DFT results

r2SCAN+rVV10 gives MgPuO₂(OH)₄·2H₂O [P1̄] (remark: the magnetic order is undecided) a largest atomic moment of 1.71 μB, a magnetisation of 0.15 T and a lead of parallel spins over the best other order of 0.0 meV per magnetic atom.